First-principles data

tetragonal PtCs2Br2F4 (I4/mmm)
functional: r2SCAN+rVV10
volume: 23.2 Å^3/atom

UO2F2 (R-3m)
functional: r2SCAN shifted to the HSE06 gap+SOC
optical absorption edge at 1 μm⁻¹ (direct transitions only): 4.83 eV
calculated optical absorption onset relative to Eg: 0.39 eV
optical absorption edge at 10 μm⁻¹ (direct transitions only): 6.83 eV
direct optical absorption coefficient α at λ = 589 nm: 0.00 per μm
ideal PCE at 0.5 μm absorber thickness (direct transitions only): 0.0 %

triclinic C28H22Cl4N2Pt (P-1)
functional: r2SCAN+rVV10
volume: 11.8 Å^3/atom

monoclinic Tl2CO3 (C2/m)
functional: r2SCAN+SOC
hole-band spin splitting: 0.00 meV
α (VB spin splitting): 0.00 eV Å
CB spin splitting: 0.00 meV
spin-splitting parameter α of the conduction band: 0.00 eV Å

tetragonal RuCoBaAs2 (I-4m2), 99Ru Mössbauer spectroscopy
functional: r²SCAN
δ(Ru) relative to metallic Ru: -0.41 mm/s
quadrupolar coupling constant at the Ru nucleus: 0.11 mm/s
zz component of the Ru electric-field-gradient tensor in its principal axis system: 1.37 ×10²¹ V/m²
EFG asymmetry (Ru): 0.00

Ga2P3O9F3 (P63/m)
functional: r2SCAN+SOC
hole-band spin splitting: 0.00 meV
α (VB spin splitting): 0.00 eV Å
CB spin splitting: 0.00 meV
spin-splitting parameter α of the conduction band: 0.00 eV Å

RbBiHgTe3 (Cmcm)
functional: r2SCAN+rVV10
volume: 35.3 Å^3/atom

ZrIr4Zn2Ge (P4/mmm)
functional: r²SCAN
calculated band gap with SOC: 0.00 eV

monoclinic C2H10GaN (C2/c)
functional: r2SCAN+rVV10
elastic tensor component C44: 4.9 GPa
elastic tensor component C55: 5.0 GPa
elastic tensor component C66: 5.4 GPa
elastic tensor component C15: 0.7 GPa
elastic tensor component C25: 1.2 GPa
elastic tensor component C35: -2.0 GPa

monoclinic HgAs2S4 (C2/m)
functional: r2SCAN+rVV10
mdh*: 2.2 mₑ
effective density of states at the valence band edge at 300 K: 8e+19 cm⁻³
valence-band separation Ev1 − Ev2: 0.05 eV

monoclinic MnCu2Cl6 (P21/c)
functional: r2SCAN+U
hull distance: 69 meV per atom
calculated density: 3.40 g/cm^3

cubic ScEu2SbO6 (Fm-3m)
functional: r²SCAN
volume magnetization μ0M: 1.25 T

Na2MnNp2S6 (C2/m)
functional: HSE
calculated minimum direct energy gap: 2.08 eV

rhombohedral U3CoCs2O12 (R-3m)
functional: r2SCAN+U
E_f: -2.65 eV atom⁻¹

La3Ni4Ga4 (I-43m)
functional: r²SCAN
⟨q_Bader⟩(La): 1.31 e
⟨q_Bader⟩(Ni): -0.54 e
⟨q_Bader⟩(Ga): -0.44 e

Ca2Co (I4/mmm)
functional: r²SCAN
total magnetic moment per atom: 0.00 μB per atom

Cu3OF5 (P-1)
functional: HSE
calculated minimum direct energy gap: 1.49 eV

Fr2RbScAt6 (Fm-3m)
functional: r2SCAN+rVV10
⟨q_Bader⟩(Fr): 0.86 e
⟨q_Bader⟩(Rb): 0.77 e
⟨q_Bader⟩(Sc): 1.75 e
⟨q_Bader⟩(At): -0.71 e

hexagonal ZnLa5Si3 (P-62m)
functional: r²SCAN
elastic tensor component C11: 90.1 GPa
elastic tensor component C12: 60.1 GPa
elastic tensor component C13: 33.6 GPa
elastic tensor component C33: 70.9 GPa
elastic tensor component C44: 21.7 GPa

orthorhombic Ce2RbO4 (Cmcm)
functional: HSE
calculated minimum direct energy gap: 0.37 eV

hexagonal MgSHCl (P63mc)
functional: r2SCAN+rVV10
mh (∥ ab): 1.5 mₑ
c-axis hole mass mh,c: 40 mₑ

tetragonal ordered Ba0.5Sr0.5S (P4/nmm)
functional: r2SCAN+rVV10 shifted to the HSE06 gap
optical absorption edge at 1 μm⁻¹ (direct transitions only): 3.30 eV
calculated optical absorption onset relative to Eg: 0.13 eV
optical absorption edge at 10 μm⁻¹ (direct transitions only): 3.79 eV
direct optical absorption coefficient α at λ = 589 nm: 0.00 per μm
ideal PCE at 0.5 μm absorber thickness (direct transitions only): 2.2 %

Y5ZnGa2 (I4/mcm)
functional: r²SCAN
free-carrier plasma energy without interband screening: 1.80 eV
minimum unscreened ħω_p over polarizations: 1.23 eV
first (lowest) plasmon energy: 13.10 eV
−Re(ε)/Im(ε) at a wavelength of 633 nm: 0.81
solar absorptance at zero transmittance: 43 %
T_lum (film thickness 10 nm): 48 %

Na3GaSe3 (P21/c)
functional: HSE
calculated energy gap: 3.23 eV